wurtzite Al0.75Sc0.25N with Be on 6.25% of the cation sites and compensating vacancies on 2.08% of the N sites, stress-free, one quasi-random Al33Sc12Be3N47 cell by HSE06 → longitudinal sound velocity v_33^D 9.32 km s⁻¹
wurtzite Al0.67Sc0.33N with Y on 2.08% of the cation sites, stress-free, one quasi-random Al31Sc16YN48 cell by r2SCAN+rVV10 → longitudinal sound velocity v_33^D 8.69 km s⁻¹
wz-AlN with a cation-site Lu concentration of 8.33%, (0001) film, in-plane biaxial strain +2%, a single quasi-random Al44Lu4N48 configuration by r2SCAN+rVV10 (remark: not checked against measurements) → longitudinal sound velocity v_33^D 9.09 km s⁻¹
wurtzite Al0.67Sc0.33N with Zn on 4.17% of the cation sites and Hf on 4.17% of the cation sites, stress-free, one quasi-random Al28Sc16Hf2Zn2N48 cell by LDA → longitudinal sound velocity v_33^D 7.73 km s⁻¹
wurtzite AlN with Mg on 18.8% of the cation sites and compensating vacancies on 6.25% of the N sites, stress-free, one quasi-random Al39Mg9N45 cell by r2SCAN → longitudinal sound velocity v_33^D 9.75 km s⁻¹
wurtzite GaN co-doped with Mg (4.17% of cation sites) and Nb (2.08% of cation sites), zero external stress, random alloy modelled by one Ga45Mg2NbN48 SQS by r2SCAN+rVV10 (remark: not checked against measurements) → longitudinal sound velocity v_33^D 8.01 km s⁻¹
wurtzite GaN co-doped with Zn (16.7% of cation sites) and Hf (16.7% of cation sites), (0001) film, in-plane biaxial strain -2%, a single quasi-random Ga32Zn8Hf8N48 configuration by LDA (remark: not checked against measurements) → longitudinal sound velocity v_33^D 6.77 km s⁻¹
wz-GaN with a cation-site Yb concentration of 8.33%, zero external stress, random alloy modelled by one Ga44Yb4N48 SQS by LDA (remark: not checked against measurements) → longitudinal sound velocity v_33^D 7.26 km s⁻¹